Computed values

| crystal | space group | case | functional | remark | result | experiment |
|---|---|---|---|---|---|---|
| titanium niobium aluminum carbide (TiNb₂AlC₂) | P6₃/mmc | - | DFT-r2SCAN | - | magnetic moment per atom 0.00 μB per atom | - |
| platinum gold tin sulfide (Pt₈AuSn₇S₈) | P1 | - | DFT-r2SCAN | - | formation enthalpy -0.54 eV atom⁻¹ | - |
| HgCd3S4 | P-43m | - | r²SCAN+rVV10 | - | equilibrium crystal shape (ECS) elongation 1; flatness of the Wulff polyhedron 1; Wulff area fraction of the main facet family 71 %; average surface energy γ_avg of the Wulff particle 0.53 J m⁻²; formation energy ΔEf for a 5 nm crystallite -0.534 eV atom⁻¹; sphericity of the Wulff shape 0.941 | - |
| EuMn7O12 | Im-3 | neutral O vacancy | DFT-r2SCAN | - | vacancy-induced change in total magnetic moment 2.01 Bohr magnetons | - |
| monoclinic HfO₂ | - | - | DFT-r2SCAN | - | self-trapped hole level depth 1.34 eV; self-trapping energy EST of a hole 0.402 eV | - |
| chalcopyrite AgGaS2 | I-42d | - | DFT-PBEsol | - | hydrogenic donor binding energy 18.4 meV; hydrogenic donor radius 38.3 Å; total (electronic + ionic) dielectric constant ε0 for screening of a point charge 10.2 | - |
| Ag₈Ge₃Hg₄NbS₈Te₈ | C2 | - | r²SCAN+rVV10 | - | average volume per atom 26.8 Å³/atom | - |
| La₃N₄P₂Ta₂ | I4/mmm | - | DFT-r2SCAN | - | theoretical energy band gap 0.00 eV | - |
| AsCdInS(10-14) | R3m | - | r²SCAN+rVV10 | - | surface energy σ 0.79 J m⁻² | - |
| Dy₃Au₄Zn₂ intermetallic | Pnma | - | r²SCAN+rVV10 | - | average volume per atom 20.1 Å³/atom | - |
| B₂₄CNi₃₂ | C2 | non-spin-polarized | DFT-r2SCAN | - | mass per unit volume 7.55 g/cm^3; cohesive energy 5.58 eV atom⁻¹; N(EF) 0.386 per eV per atom | - |
| Ni3B | Pnma | - | DFT-r2SCAN | - | mass per unit volume 8.48 g/cm^3; cohesive energy 5.28 eV atom⁻¹; N(EF) 0.65 per eV per atom | density 8.19 g/cm³ (X-ray) |
| cesium zinc indium selenide (CsZnInSe₃) | Cmcm | - | r²SCAN+rVV10 | - | B0 29 GPa | - |
| cobalt gallium germanide (Co₆Ga₅Ge) | Cmmm | - | DFT-r2SCAN | - | B0 187 GPa | - |
| barium ruthenium phosphide (BaRu₂P₂) | I4/mmm | (001) surface | DFT-r2SCAN | - | E_ads of H₂O (r2SCAN) -0.79 eV; E_ads of NH₃ (r2SCAN) -0.45 eV; H₂O adsorption energy minus NH₃ adsorption energy with the r2SCAN meta-GGA functional -0.349 eV | - |
| AsF₄Nb₇O₂₈Ta₄ | Cmm2 | - | DFT-HSE06 | - | magnetic moment per atom 0.00 μB per atom | - |
| potassium vanadium oxide (KV₈O₁₄) | Pmc2₁ | - | DFT-r2SCAN | - | average volume per atom 10.4 Å³/atom | - |
| Mg3V2O8 | Cmce | W on V's site | the study of a defect (r²SCAN, against HSE06's band edges, with one trapped carrier's self-interaction removed) | - | formation energy of the defect with the Fermi level at mid-gap, under growth conditions that favour it -0.17 eV | - |
| actinium iridium silicide (AcIr₆Si₄) | P-6m2 | - | DFT-r2SCAN | - | lowest antisite pair formation energy 2.84 eV | - |
| Ca₂MgO₆Te | C2/m | - | DFT-r2SCAN | - | mass per unit volume 4.65 g/cm^3; energy above the lowest-energy combination of other phases 19 meV/atom; cohesive energy 5.05 eV atom⁻¹ | - |
| yttrium scandium oxide (Y₃ScO) | Pm-3m | - | DFT-r2SCAN | - | average volume per atom 23.5 Å³/atom | - |
| In₂O₅Te(100) | P2₁/c | - | DFT-r2SCAN | - | surface energy σ 0.58 J m⁻² | - |
| Ag₂HgSSnTe₃(001) | Cm | - | DFT-r2SCAN | may be polar | surface energy σ 0.53 J m⁻² | - |
| Lu2Mn2Si2C | C2/m | - | DFT-r2SCAN | - | mass per unit volume 8.10 g/cm^3; energy above the lowest-energy combination of other phases -35 meV/atom; cohesive energy 5.22 eV atom⁻¹; N(EF) 0.43 per eV per atom | - |